Simulation summary

When orthorhombic HfTi2TaSi4 in Pmmm, #47 is calculated with MACE-MPA-0 (machine-learned potential), the volume is 15.6 Å³/atom.
We ran GGA-PBEsol on rhombohedral Ti7C3N4 in R3m, #160 and found that its volume is 9.5 Å³/atom.